Computed values

1. ReIrSi2 [P2_1]: r2SCAN meta-GGA shear modulus 80 GPa, Young's modulus 213 GPa
2. Sr7Y2O10 [R-3m]: r2SCAN+rVV10 shear modulus 58 GPa, Young's modulus 148 GPa